Calculated properties

Hf₂CrMn [Fm3̄m, cubic]
functional: DFT (LDA)
net magnetization: 0.53 μB per atom

LuFeZn₄ [F4̄3m, cubic]
functional: DFT-PBEsol
net magnetization: 0.16 μB per atom

FeCo₅Au₂N₂ [I4/mmm, tetragonal]
functional: DFT-PBEsol
net magnetization: 0.93 μB per atom

EuPd₃B [Pm3̄m, cubic]
functional: DFT-PBEsol
net magnetization: 1.33 μB per atom